According to DFT (PBEsol), tungsten digermanide (space group I4/mmm, #139) (-1% biaxial strain in the (001) plane) has a density of electronic states g(E) within roughly 0.2 eV on either side of the Fermi level of 0.297 states/eV per atom, a Fermi-surface average of v_F of 4.783 10⁵ m/s, an E_strained − E_unstrained of 4.135 meV atom⁻¹ and a half-trace of the in-plane stress tensor (compression negative) of -4.466 GPa. According to DFT-LDA, Ti2N (space group P-3m1) (+2.4% shear strain between [11-20] and [1-100]) has a density of electronic states g(E) within roughly 0.2 eV on either side of the Fermi level of 1.041 states/eV per atom, a Fermi-surface average of v_F of 2.192 10⁵ m/s, an E_strained − E_unstrained of 3.267 meV atom⁻¹ and a τ of 3.840 GPa.